DFT results

With r²SCAN+rVV10, we obtain for the reaction MoCl5 → MoCl5* (between the inhibitors) at a full inhibitor layer of 1,2-ethanedithiol (bound by ethanedithiol → C2H5S2* + ½ H2; 3.4 per nm²) on clean TiN (100) facet (surface cell area 1.78 nm²) (remark: not checked against measurements; the inhibitors move aside, over an unknown barrier; the reference layer relaxed to a lower form; the top may be a constrained point on the way into the layer) an ETS − E(separated reactants) of -1.57 eV.